crystal & symmetry & method & result \\
\hline
ramsdellite MnO₂ & - & r2SCAN+U & electron density-of-states effective mass 3.9 m₀; effective DOS N_c (T = 300 K) 1.9e+20 per cm³; energy offset of the next same-spin conduction band 0.35 eV; effective mass of holes 3.7 m₀; effective hole mass for density of states calculations 3.4 m₀; effective density of states in the valence band at 300 K 1.6e+20 per cm³ \\
C12H10CuN2O6 & Cc & r2SCAN+rVV10 & effective mass of holes in the b direction 1.3 m₀; hole effective mass along the a axis 1.8 m₀ \\